Computed values

Calculations on Ti2AlN MAX phase (grain-boundary-free, perfectly rough surfaces (p = 0), orientationally averaged) with r2SCAN + a Boltzmann size-effect model (remark: not checked against measurements; its bulk resistivity comes from a calculation that missed its lab check) yield a 295 K resistivity of a square nanowire, 5 nm × 5 nm cross-section of 46.3 μΩ cm, a 295 K resistivity of a square nanowire, 10 nm × 10 nm cross-section of 32.0 μΩ cm, a 295 K resistivity of a square nanowire, 20 nm × 20 nm cross-section of 24.9 μΩ cm and a 295 K resistivity of a square nanowire, 50 nm × 50 nm cross-section of 20.8 μΩ cm.
With dielectric-dependent range-separated hybrid r2SCAN, we obtain for free-standing monolayer TiS3 a calculated band gap, Eg of 1.51 eV.
With optB88-vdW//rev-vdW-DF2, we obtain for the elementary step CCH2CH2CCCHCHC* + O* → CCHCH2CCCHCHC* + OH* on Ru(0001) (remark: the same calculation in rev-vdW-DF2 missed its lab check) an Ea relative to separately adsorbed reactants of 1.75 eV.
With r2SCAN+rVV10 with PBEsol's Born charges and ε∞, we obtain for rutile TiO2 with 3 Hf for Ti in 8 formula units (one quasi-random cell, stress-free, space group Imm2, the ideal rutile cell's axes a ≤ b, single domain at 0 K and fixed strain) (remark: this method missed its lab check; the cell is polar, so this may be a frozen ferroelectric's response; undoped rutile TiO2 comes out much too soft) a smallest principal component of the static permittivity tensor of 41.5, an intermediate principal static dielectric constant of 75.4 and a largest principal zero-frequency dielectric constant of 77.7.
With ωB97M-V//ωB97X-D3(BJ), we obtain for gaseous SH(OiPr) (name: hydrido(isopropoxo)sulfur) a S 3p character of the vertically ionized orbital of 84 %, an O 2p character of the vertically ionized orbital of 11 % and a r_rms (ionized orbital, vertical ionization) of 1.4 Å.
Calculations on Be on Ga's site in β-Ga2O3 (C2/m) (on the 4i site with 4 O neighbours at a mean 1.85 Å) with hybrid DFT (HSE06) (remark: not checked against measurements) yield a photoluminescence linewidth at room temperature for recombination of a conduction-band electron with the defect in charge state 0 of 0.79 eV.
Calculations on the initial uptake of MoF6 with no inhibitor on bare Mo(110) versus amorphous Si3N4 with 4.3 NH2 and 4.3 NH per nm² (precursor supplied at 10 Pa) with transition-state theory on optB88-vdW//r2SCAN+rVV10 (no better than guessing on published processes) (remark: r2SCAN+rVV10 missed its lab check on sticking probabilities; first steps on ideal surfaces, not a film's selectivity; one patch of a glass that a learned potential made; the limits are for a further step that takes 1 s or no time; the slab has a lower form; this approach missed its lab check on selectivity; uptake on Mo(110) may be too high) yield a lower bound on the orders of magnitude by which uptake is faster on Mo(110) than on Si3N4 at 550 °C of 1.4 and an upper bound for the uptake rate on Mo(110) relative to that on Si3N4, as log10, at 550 °C of 2.4.
Calculations on a twofold-coordinated N with a dangling bond (bonded to two Si) near Si3N4/GaN interfaces on polar GaN faces (1.8 Å into the amorphous Si3N4 from interface 2, the N face, (000-1), of GaN against Si3N4, total charge 0, reaction: N-H → bare N + H on a nearby anion) with RPBE (remark: one path at one site in one model; not checked against measurements) yield a forward activation energy of 0.99 eV, a barrier height for the reverse reaction of 0.89 eV and a ΔE_rxn of 0.09 eV.
With r2SCAN+rVV10, we obtain for the reaction Si2H6(g) → SiH3* + SiH3* (dissociative adsorption) at the two atoms of one dimer (bare Si and bare Si) on otherwise H-covered Si0.25Ge0.75(001)-2×1 (2.51 nm² cell) (remark: not checked against measurements; one random arrangement of the alloy) an energy of adsorption before reaction, with negative values for bound states of -0.44 eV and an energy of the product relative to the separated reactants of -2.63 eV.
With ωB97M-V/SMD//B3LYP-D4 with no outer waters, we obtain for [Fe(C2H3N3)(H2O)5]³⁺ in aqueous solution (octahedral, sextet, ligand bound by 1 ring N, protonated at ring N; ligand, in any protonation state: 1,2,4-triazole) a HOMO energy level (E_HOMO) of -11.112 eV, an E(LUMO) (may correspond to a diffuse state) of -2.651 eV, a continuum solvation free energy ΔG_solv of -1774.4 kJ/mol and a dipole moment μ about the centre of mass of 8.41 D.
Calculations on the reaction N-H* + Ru(PhEt)(Et-chd) → N-Ru(PhEt)(Et-chd·H)* (Ru(PhEt)(Et-chd) = (1-ethyl-1,4-cyclohexadiene)(ethylbenzene)ruthenium) on NH2/NH-terminated amorphous Si3N4 (4.3 NH2/nm², 4.3 NH/nm²) (lateral cell area: 1.16 nm²) with optB88-vdW//r2SCAN+rVV10 (remark: r2SCAN+rVV10 missed its lab check on barriers; a lower path may exist; its edge-sharing tetrahedra may be unusually reactive; one patch of a glass that a learned potential made; the slab has a lower form) yield an apparent barrier (transition state vs. separated reactants) of 0.44 eV.
Calculations on the reaction O-H* + Ru(C6H6)(chd) → O-Ru(chd)(C6H6·H)* (Ru(C6H6)(chd) = (benzene)(1,3-cyclohexadiene)ruthenium) on amorphous Al2O3 with 7.2 OH/nm² (lateral cell area: 1.11 nm²) with HSE06-D3(BJ)//r2SCAN+rVV10 (remark: r2SCAN+rVV10 missed its lab check on barriers; a lower path may exist; includes a surface proton's move; one patch of a glass that a learned potential made; the slab has a lower form) yield a barrier height measured from the adsorbed state of 2.23 eV.